## wurtzite ZnO in P63mc, interstitial Na, charge +1, no free-carrier scattering, 1e20 defects/cm³
r²SCAN + T-matrix and Boltzmann transport results
remark: this method missed its lab check on dopants that give free carriers; the defect's scattering is probably a little low; the longest shear waves are probably too slow
mean defect scattering rate of 0.5 THz phonons: 0.047 ns⁻¹
mean defect scattering rate of 1 THz phonons: 0.65 ns⁻¹